## Ta₂AsPO₁₀ (P-4m2, #115)
r2SCAN meta-GGA results
remark: doubtful: two programs disagree under PBEsol
average nearest-neighbor distance: 1.664 Å
average distance between As and its 4 nearest neighbours: 1.657 Å

## Sc₂MoAl₂Ga (C2/m, #12)
SCAN results
density of states N(E) averaged over approximately E_F ± 0.4 eV: 0.668 states/eV per atom

## NaAlS₂ (C2/c, #15)
HSE06 hybrid DFT results
cell volume per atom: 22.7 Å³/atom

## MgVO₃ (Cmcm, #63), -3% uniaxial deformation along [001]
HSE06 hybrid DFT results
magnetic moment: 0.20 μB/atom

## VIr₃ (P6₃/mmc, #194)
WC results
remark: doubtful: it includes the strain energy of another functional's geometry
ΔH_f: -0.50 eV per atom

## ordered Pb₂BeS₁.₅Se₁.₅ (C2/m, #12)
MACE-MPA-0 (machine-learned potential) results
frequency of the lowest Γ-point optical mode (negative values denote imaginary frequencies): 13.94 cm-1

## ordered Cd₀.₂₅Hg₀.₅Zn₀.₂₅S (Cm, #8), -1.5% strain along [100], no Poisson relaxation
DFT (PBEsol) results
calculated energy band gap: 0.35 eV

## Sc2GaP (Cmcm)
rVV10 results
remark: doubtful: it includes the strain energy of another functional's geometry
ΔH_f: -1.01 eV per atom

## HfZrNiS₄ (Cm, #8), ε_biax = -1% in the (001) plane
r2SCAN meta-GGA results
elastic strain energy: 2.186 meV/atom
average in-plane stress (σ_xx + σ_yy)/2 (tensile > 0): -1.849 GPa

## LaCu₂AsP (I4mm, #107)
DFT (PBEsol) results
cell volume per atom: 17.2 Å³/atom

## Cs2ZnH4 (I4/mmm)
rev-vdW-DF2 results
calculated smallest direct gap: 1.899 eV

## Li2Zn2AsP (Cm)
r2SCAN meta-GGA results
unit cell dimension a: 14.98 Å
b: 4.065 Å
lattice parameter c: 7.039 Å
mass density: 4.397 g cm⁻³
average nearest-neighbor distance: 2.490 Å
conventional-cell β: 118.0 degrees

## CsRbTe (P4/nmm, #129), +3% equibiaxial strain in (001), other strain components zero
PBEsol+D3(BJ)-ATM results
static dielectric constant κ: 6.1

## Tl₃TeBr (C2/m, #12), ε_biax = -1.5% in the (100) plane
SevenNet-l3i5 (machine-learned potential) results
cell volume per atom: 38.7 Å³/atom

## Ta₂Si (I4/mcm, #140), ε_biax = -3% in the (001) plane
DFT (PBEsol) results
density of states N(E) averaged over approximately E_F ± 0.2 eV: 0.446 states/eV per atom
elastic strain energy: 32.81 meV/atom
average in-plane stress (σ_xx + σ_yy)/2 (tensile > 0): -11.73 GPa

## Cs2NaScH6 (Fm-3m)
PET-MAD-S 1.6+D3(BJ) (machine-learned potential) results
cell volume per atom: 17.5 Å³/atom